HSE06 run on ScCsTe₄ (space group #125) finished: calculated minimum direct band gap = 1.14 eV, calculated SOC-corrected band gap = 0.36 eV